When substitutional Te on the C site (TeC) in 4H-SiC (4H structure, k site of the C sublattice, defect charge +2, 1e20 defects per cm³, phonon-carrier scattering excluded) is calculated with HSE06 (partly with r2SCAN force constants) + T-matrix and Boltzmann transport (remark: the same calculation in r2SCAN missed its lab check on dopants that give free carriers; the defect's scattering is probably a little low; from a small supercell, whose images affect the defect strongly), the in-plane (⊥ c) lattice thermal conductivity at 300 K is 151 W/m·K and the lattice thermal conductivity along the c axis at 300 K is 133 W/m·K.
When the band of the O-H stretch of hydrogen-bonded OH bonded to Si (the higher in wavenumber of 2 such; one mode per cell) on a-Si<sub>2</sub>N<sub>2</sub>O surface model with a mixed termination of NH<sub>2</sub> at 1.7/nm², OH at 3.4/nm² and NH at 3.4/nm² (supercell cross-section 1.2 nm²) is calculated with r2SCAN+rVV10 (remark: not checked against measurements; one small patch, and a learned potential made the glass), the I<sub>IR</sub> per cell (E ⊥ surface) is 12 km/mol.
When the reaction Ru(chd)(CO)3(g) + 2 [Al(CH3)2Cl]2(g) → RuAl2(s) + 2 Al(CH3)Cl2(g) + chd(g) + 3 CO(g) + 6 CH3(g) (chd: 1,3-cyclohexadiene) is calculated with rev-vdW-DF2 (remark: this method missed its lab check, putting depositions too far uphill), the ZPE-uncorrected reaction energy (electronic energies only) is 14.42 eV, the Δ<sub>r</sub>G at 200 °C, p<sub>i</sub> = 1 bar for every gas is 7.29 eV, the Δ<sub>r</sub>G at 300 °C, p<sub>i</sub> = 1 bar for every gas is 5.99 eV and the Δ<sub>r</sub>G at 400 °C, p<sub>i</sub> = 1 bar for every gas is 4.70 eV.
When the surface reaction AlH<sub>2</sub>I* → AlHI* + H* on the Al-terminated γ-TiAl(110) surface is calculated with rev-vdW-DF2 (remark: this method puts whole depositions too far uphill; a bond is so stretched that an adsorbate may be little more than its pieces), the ΔE<sub>rxn</sub> (species adsorbed separately) is -0.28 eV.
We ran RPBE//r2SCAN+rVV10 on the reaction Si2H5* → SiH2* + SiH3* (decomposition of an adsorbed fragment; the group's SiH3 moves to a surface Ge atom that is three or more bonds from its site, and its Si atom bonds to a surface Ge atom that is two bonds from its site) at the two atoms of one dimer (Ge-Si2H5 and Ge-H) on otherwise adsorbate-free Si(001)-(2×1) capped by one monolayer of Ge (periodic surface cell, 2.36 nm²) (remark: not checked against measurements; a state with two lone dangling bonds may have a lower, spin-polarized form) and found that its reaction energy (negative = exothermic) is 0.59 eV.
When gaseous CH3NCCH2 (10 Pa in 100 Pa N<sub>2</sub>) is calculated with unimolecular rate theory on ωB97M(2)//PBE0-D3(BJ) (remark: the same calculation in ωB97M-V missed its lab check on main-group rates; faster routes may be missing), the log10 of the upper-bound overall first-order rate of one-step unimolecular decomposition in s⁻¹ at 100 °C is -14.1, the log10 of the upper-bound overall first-order rate of one-step unimolecular decomposition in s⁻¹ at 200 °C is -8.0, the log10 of the upper-bound overall first-order rate of one-step unimolecular decomposition in s⁻¹ at 300 °C is -4.1, the log10 of the upper-bound overall first-order rate of one-step unimolecular decomposition in s⁻¹ at 400 °C is -1.4 and the minimum possible temperature for the overall single-step unimolecular decomposition rate to reach 0.01 s⁻¹ is 375 °C.
When the reaction Sn* + 4 F* + 2 Al(CH3)3(g) → Sn vacancy + SnF2(CH3)2(g) + 2 AlF(CH3)2(g) at a top Sn atom (originally bonded to 5 O and 1 F) on fluorinated rutile SnO<sub>2</sub> (110) facet with 9.3 × 10¹⁴ F atoms/cm² (1.29 nm^2 surface supercell) is calculated with rev-vdW-DF2//r2SCAN+rVV10 (remark: r2SCAN+rVV10 missed its lab check on which materials etch; sensitive to the slab's thickness), the overall reaction energy per atom removed is 1.39 eV.
When one CO2 molecule in organosilicate glass (SiCOH) with one methyl group to each Si (modelled as Si22C22O33H66) (at one cell's bottleneck, centred 2.23 Å from the nearest atom of the undisturbed glass, closest contact O to H 2.40 Å) is calculated with r2SCAN on r2SCAN+rVV10 geometries (remark: not checked against measurements; the glass is a bond-switching model; one of the path's saddles is unconfirmed, so the barrier may be too low), the energy barrier for permeation from the gas phase to the highest saddle point on the most favourable path through the glass is 0.15 eV and the percolation barrier for diffusion through the glass, measured from the deepest site is 0.28 eV.